First-principles data

one Se atom on free-standing monolayer h-BN with a four-atom hole (one N and its three neighbours) whose 6 rim atoms each carry one H was studied in rev-vdW-DF2 on r2SCAN+rVV10 geometries (remark: r2SCAN+rVV10 missed the one such barrier measured; partly strain, at r2SCAN+rVV10's lattice constant), where its energy of the penetration transition state with respect to the isolated atom equals 0.58 eV and its relative energy of the penetration transition state, pristine-sheet adatom reference equals 1.25 eV.
a single Zr atom on free-standing 1H-MoS2 monolayer with a double O_S substitution at one S column was studied in HSE06+rVV10 on r2SCAN+rVV10 geometries (remark: the same calculation in r2SCAN+rVV10 missed its lab check), where its transition-state energy relative to the isolated atom, for passage through the sheet equals -2.60 eV and its transition-state energy of through-layer migration, adatom on the pristine layer as reference equals 0.53 eV.
Within HSE06+rVV10 on r2SCAN+rVV10 geometries, one Re atom on a free-standing 1H-MoSe2 sheet missing one complete MoSe_6 trigonal prism (remark: the same calculation in r2SCAN+rVV10 missed its lab check; includes a lasting relaxation of the sheet; the empty opening is metastable) is found to have a transition-state energy relative to the isolated atom, for passage through the sheet of -5.86 eV and a transition-state energy of through-layer migration, adatom on the pristine layer as reference of -4.84 eV.